First-principles data

At the r2SCAN level, monoclinic Sn6As4OS(310) surface (space group Pm, No. 6) shows a surface energy of 0.37 J/m2.